According to r²SCAN+U, Mg6ZnMnO8 (space group P4/mmm) (at 300 K) has a frequency below which heat is carried in 100 nm grains (50%) of 147 cm-1 and a frequency below which heat is carried in 100 nm grains (90%) of 369 cm-1.

At the r²SCAN level, NdMnSbO (space group P4/nmm) shows a rms displacement at 298 K (Nd, c) of 0.092 Å, a rms displacement at 298 K (Nd, perpendicular to c) of 0.076 Å, a rms displacement at 298 K (Mn, c) of 0.109 Å, a rms displacement at 298 K (Mn, perpendicular to c) of 0.096 Å, a rms displacement at 298 K (Sb, c) of 0.089 Å and a rms displacement at 298 K (Sb, perpendicular to c) of 0.098 Å.